| Compound | Symmetry | System | Theory | Remark | Result |
|---|---|---|---|---|---|
| Ca6SnO8 | Fm-3m | interstitial O | HSE06 | - | transition level ε(2+/+) measured from the VBM 0.26 eV; transition level ε(2+/+) measured down from the CBM 4.64 eV; transition level ε(+/0) measured from the VBM 1.00 eV; transition level ε(+/0) measured down from the CBM 3.91 eV; transition level ε(0/-) measured from the VBM 3.46 eV; transition level ε(0/-) measured down from the CBM 1.45 eV |
| Sr2MgMoO6 | I4/m, tetragonal | Pr substituting for Sr, in the growth that favours it most | r²SCAN with HSE06 band edges | further charges may be stable; Its formation energy is below zero at every Fermi level, so either the crystal takes up this defect in bulk, or a competing phase that would limit it isn't listed | defect formation energy E^f for a mid-gap Fermi level -1.36 eV |
| C18H16CdN14O2(01-1) surface | P-1, triclinic | H2N termination above HN, from the bulk band edges | r²SCAN+rVV10 | - | E_vac − E_VBM 6.37 eV |
| α-Al2O3 | R-3c | C on Al's site next to Ti on Al's site | r2SCAN | C_Al–Ti_Al(-1) has rearranged away from the named sites | binding energy (> 0 is attractive) for (C_Al–Ti_Al)′ formed from C_Al′ + Ti_Al× 1.34 eV |